- amorphous ZrO2/crystalline Ta3Hf interface, with 4.5 O/nm² at the interface: r2SCAN (remark: a learned potential made the glass) electrode work function (WF) after interface cleavage 4.436 eV, work of separation with slabs frozen at the interface geometry 3.395 J m-2